Simulation summary

Hf6C in P-31m, neutral C vacancy, 28-atom cell, C-rich by SevenNet-0 (machine-learned potential) -> defect formation enthalpy ΔHf 2.2 eV
P2S3 in #31, ultrathin sheet, 1 monolayer by HSE12s -> VBM depth below vacuum 6.8 eV